isolated system of one neutral potassium atom and one neutral iodine atom, lowest electronic state found, head-on collision, by centre-of-mass energy
functional: scalar-relativistic MP2
remark: not checked against measurements
distance of closest approach (at 1000 eV): 0.606 Å
distance of closest approach (at 3000 eV): 0.4113 Å

isolated system of one neutral phosphorus atom and one neutral iridium atom, lowest electronic state found, head-on collision, by centre-of-mass energy
functional: scalar-relativistic LDA
remark: not checked against measurements; lacks spin-orbit coupling, which matters here
distance of closest approach (at 1 eV): 1.533 Å
distance of closest approach (at 3 eV): 1.496 Å
distance of closest approach (at 10 eV): 1.403 Å
distance of closest approach (at 30 eV): 1.252 Å
distance of closest approach (at 100 eV): 1.032 Å
distance of closest approach (at 300 eV): 0.811 Å